Computed values

formula & system & theory & remark & result \\
\hline
aminated monoclinic HfO2(001), with 3.8 bridging NH2 and 3.8 bridging OH per nm² & reaction O-H* + HfCl4 → O-HfCl3* + HCl at a full inhibitor layer of aniline (bound by aniline + NH2* → C6H6N* + NH3; 3.8 per nm²), 1.06 nm² cell, gas at 10 Pa & transition-state theory on rev-vdW-DF2//r²SCAN+rVV10 & not checked against measurements; from a constrained structure, not a true saddle; the slab has a lower form; the true top may be higher; with estimated vibrations & log10[k(250 °C)/s⁻¹] for the adsorbed precursor state reacting -7.6 \\
amorphous Ta$_2$O$_5$ with an OH density of 4.7 nm⁻² and an adsorbed O-Ru(cymene)(chd·H)* left by O-H* + Ru(cymene)(chd) & reaction Ru(cymene)(chd·H)* + H2 → Ru(chd·H)(H2)* + cymene (with the co-reactant's H-H bond parted), 10 Pa gas pressure, 1.27 nm² cell & transition-state theory on ωB97M-V//r²SCAN+rVV10 & not checked against measurements; a lower path may exist; an approximate top, which may be no true saddle; an unconfirmed saddle; one patch of a glass that a learned potential made; the slab has a lower form; with estimated vibrations & log10[k(250 °C)/s⁻¹] for the adsorbed precursor state reacting -1.3 \\
a-SiO$_2$ (4.1 OH/nm²) & reaction O-H* + HfCl4 → O-HfCl3* + HCl at a full inhibitor layer of benzoic acid (bound by PhCOOH + OH* → C7H5O2* + H2O; 3.4 per nm²), 10 Pa gas pressure, 1.45 nm² cell & transition-state theory on rev-vdW-DF2//r²SCAN+rVV10 & not checked against measurements; one patch of a glass that a learned potential made; the slab has a lower form; with estimated vibrations & log10[k(250 °C)/s⁻¹] for the adsorbed precursor state reacting -5.0 \\
clean (0001) surface of ruthenium & reaction Ru(tmm)(CO)3 → C7H5O3Ru* + H* (by C-H scission; Ru(tmm)(CO)3 = tricarbonyl(trimethylenemethane)ruthenium) at a full inhibitor layer of acetone (bound by acetone → C3H5O* + ½ H2; 4.4 per nm²), 10 Pa gas pressure, 1.57 nm² cell & transition-state theory on optB88-vdW//r²SCAN+rVV10 & not checked against measurements; an unconfirmed saddle; the inhibitors move aside, over an unknown barrier; with estimated vibrations & log10[k(250 °C)/s⁻¹] for the adsorbed precursor state reacting -0.6 \\
Si-OH/Ge-H-terminated Si$_{0.5}$Ge$_{0.5}$(100), every dimer having OH on its Si and H on its Ge, on alternate sides of the row & reaction O-H* + RuO4 → O-RuO3(OH)*, 10 Pa gas pressure, 1.22 nm² cell & transition-state theory on HSE06-D3(BJ)//r²SCAN+rVV10 & r2SCAN+rVV10 missed its lab check on sticking probabilities; a lower path may exist; a lower, reacted state exists; an electron probably moves on adsorption; one random arrangement of the alloy; with estimated vibrations & log10[k(250 °C)/s⁻¹] for the adsorbed precursor state reacting 9.6 \\
W(110) with a (2×1) overlayer of 0.5 ML O in threefold hollow sites & reaction MoCl5 → MoCl4* + Cl* at a full inhibitor layer of butanethiol (bound by BuSH → C4H9S* + ½ H2; 5.3 per nm²), less one molecule per cell,, 10 Pa gas pressure, 1.70 nm² cell & transition-state theory on optB88-vdW//r²SCAN+rVV10 & not checked against measurements; an unconfirmed saddle; each molecule is taken to wait as the bound ion; the adsorbed precursor is ionized, so this holds only at about one per cell; the reference layer relaxed to a lower form; with estimated vibrations & log10[k(400 °C)/s⁻¹] for the adsorbed precursor state reacting 6.2 \\
bare Mo(110) & reaction MoO2Cl2 → MoO2Cl* + Cl* at a full inhibitor layer of (dimethylamino)dimethyl(octyl)silane (bound by SiMe2(nOct)(NMe2) → SiC12H28N* + ½ H2; 2.6 per nm²), 1.54 nm² cell, gas at 10 Pa & transition-state theory on optB88-vdW//r²SCAN+rVV10 & not checked against measurements; from a constrained structure, not a true saddle; the adsorbed precursor is ionized, so this holds only at about one per cell; the inhibitors move aside, over an unknown barrier; the top may be a constrained point on the way into the layer; with estimated vibrations & log10[k(400 °C)/s⁻¹] for the adsorbed precursor state reacting -3.4 \\
clean (111) surface of copper & reaction Ru(tmm)(CO)3 → Ru(tmm)(CO)2* + CO* (Ru(tmm)(CO)3 = tricarbonyl(trimethylenemethane)ruthenium) at a full inhibitor layer of aniline (bound by aniline → C6H6N* + ½ H2; 5.4 per nm²), 10 Pa gas pressure, 1.48 nm² cell & transition-state theory on optB88-vdW//r²SCAN+rVV10 & not checked against measurements; a higher saddle may lie on the way; a surface atom is drawn up, over an unknown barrier; an unconfirmed saddle; with estimated vibrations & log10[k(250 °C)/s⁻¹] for the adsorbed precursor state reacting -6.3; base-10 logarithm of the reverse rate coefficient in s⁻¹ at 250 °C 10.0; base-10 logarithm of the per-site forward rate in s⁻¹ at 250 °C, assuming no reverse reaction -16.4 \\